Simulation summary

OH-terminated m-HfO$_{2}$($\bar{1}$11) (terminal OH: 2.3 nm⁻², bridging OH: 2.3 nm⁻²), C atom (in C8H20N2OTa; bonded to N and 3 C) of the adsorbed product of the step O-Ta(NtBu)(NEt2)2* + H2O → O-Ta(NtBu)(NEt2)(OH)* + HNEt2 (earlier: Ta(NtBu)(NEt2)3 binds at O-H and loses NEt2 as HNEt2), θ = 0.76 nm⁻² by r2SCAN on r2SCAN+rVV10 geometries (remark: the product may have lower forms) -> Bader charge on C in the ground state 0.42 e, final-state Bader charge of C, including the core-hole charge -0.67 e, Bader electrons gained by the adsorbate upon core-hole creation (overestimates the charge transfer) 0.19
trimethylsilylated α-cristobalite SiO$_{2}$(101) (2.4 OSiMe3/nm², 2.4 OH/nm²), C atom (in a molecule with no bond to the surface; bonded to 3 H and C; 2.2 Å above the adsorbate-free surface's top heavy atom) of intact adsorbed Hf(MeCp)2Me(OMe), θ = 0.61 nm⁻² by r2SCAN ΔSCF on r2SCAN+rVV10 geometries (remark: not checked against measurements; one of several forms of this termination) -> core-level C 1s binding-energy shift (relative to C bonded to 3 H and C in gaseous Hf(MeCp)2Me(OMe)) -0.77 eV, initial-state part of the C 1s shift (relative to C bonded to 3 H and C in gaseous Hf(MeCp)2Me(OMe)) -0.11 eV, final-state (screening) part of the C 1s shift (relative to C bonded to 3 H and C in gaseous Hf(MeCp)2Me(OMe)) -0.66 eV